Crystal	Symmetry	Case	experimental value	Functional	Remark	Electron effective mass [m_0]
tetragonal NbNaO₂S	P4/mmm, No. 123	-	-	optB88-vdW	doubtful	0.26
orthorhombic ordered SnS₁.₅Se₀.₅	Imm2, No. 44	uniaxially strained by -1.2% along [100]	-	r²SCAN	-	0.39
6H-carborundum	-	uniaxially strained by +0.5% along [11-20]	unstrained SiC (6H, P63mc): electron mass 0.69 m_e	WC	doubtful: the k-points may have missed a band edge, or a crossing of bands	0.50
tetragonal tin(IV) oxide (SnO₂)	P4₂/nmc, No. 137	-	SnO2 (P42/mnm): electron mass 0.3 m_e (density-of-states)	PBEsol	-	0.15
SnSSe	-	free-standing 2D crystal, biaxial in-plane strain ε = +6%	-	PBEsol+SOC	-	0.41
Ge₂PBr	-	free-standing 2D crystal	-	LDA	-	0.18
rock-salt AgCl	Fm-3m	at 2 GPa	AgCl (Fm-3m) at ambient pressure: electron mass 0.43 m_e	PBEsol	-	0.25
tetragonal strontium bismuth tantalum oxide	-	biaxially strained by -1% in the (001) plane	-	PBEsol	-	0.41
orthorhombic CsPbSnI₅ (cesium lead tin iodide)	Fmmm, No. 69	-	-	LDA	doubtful	0.33
trigonal AgAuI₂ (silver gold iodide)	P3m1, No. 156	-	-	PBE+D3(BJ)	-	0.17
orthorhombic Ba₂Nb₂O₇ (barium niobium oxide)	Cmc2₁, No. 36	-	-	SCAN	-	0.96
rock-salt SrTe	Fm-3m	+3% biaxial strain in the (001) plane, other dimensions held	-	WC	doubtful	0.36
monoclinic silicon(IV) oxide (SiO₂)	C2/c, No. 15	-	SiO2 (amorphous): electron mass 0.5 m_e (film, tunnelling effective mass, thermally grown thin oxide, Fowler-Nordheim tunnelling)	PBEsol	-	0.55
trigonal Sn₃HfS₇Se	P3m1, No. 156	-	-	LDA	-	0.46
monoclinic ordered Cd₀.₇₅Zn₀.₂₅Te	Cm, No. 8	biaxially strained by -3% in the (001) plane	-	r²SCAN	-	0.10
AuSbO2	P3m1	-	-	PBEsol+D3(BJ)	doubtful	0.90
delafossite-type copper tantalum nitride	-	-	-	mBJ	-	0.35
rhombohedral ordered Ge₀.₁₂₅Si₀.₈₇₅	R3m, No. 160	biaxially strained by -0.8% in the (0001) plane	-	GFN1-xTB (tight binding)	doubtful: the gap is so narrow that the bands may be inverted	0.30
tetragonal barium zirconium oxide (BaZrO₃)	I4/mcm, No. 140	-	-	r²SCAN	-	0.52
CdHg2Te3	C2	+1.5% uniaxial strain along [100]	-	PBE+D4	-	0.35
rhombohedral Sr₂LaRuO₆ (strontium lanthanum ruthenium oxide)	R-3, No. 148	biaxially strained by +3% in the (11-20) plane	-	PBE	doubtful	0.82
rhombohedral Sc₃GaAlN₅ (scandium gallium aluminum nitride)	R3m, No. 160	-	-	r2SCAN+rVV10	-	0.41
AgSbSn2O6	R3	-	-	TPSS	-	0.40
orthorhombic ordered Zr₀.₇₅Hf₀.₂₅O₂	Pmm2, No. 25	-	-	PBEsol	-	0.78
trigonal ordered Sc₀.₅In₀.₅N	P3m1, No. 156	at 5 GPa	-	PBE	-	0.21
cubic ordered Ge₀.₅Si₀.₅O₂	F-43m, No. 216	-	-	r²SCAN	-	0.50
ilmenite-type NiMnO₃	-	biaxially strained by -1.6% in the (11-20) plane	-	PBE+U	-	2.69
wurtzite gallium monophosphide	-	uniaxial [11-20] strain of +2.4%, laterally clamped	GaP (F-43m): electron mass 0.25 m_e (n-type, cyclotron mass, B along [100], pulsed-field cyclotron resonance)	r2SCAN+D4	doubtful	0.33
triclinic InGaAl₂Sb₄ (indium gallium aluminum antimonide)	P1, No. 1	ordered P1 structure with 58% unlike-atom pairs	-	PBEsol	doubtful: the gap is so narrow that the bands may be inverted	0.02
SiGe	P21/m	-2% biaxial strain in the (001) plane	-	PBE	doubtful: the gap is so narrow that the bands may be inverted	0.29
orthorhombic InB₅N₆	Amm2, No. 38	-	-	PBE+D3(BJ)	doubtful	1.14
Li6SiMoO8	Pm	+3% biaxial strain in the (001) plane	-	PBE	doubtful	6.15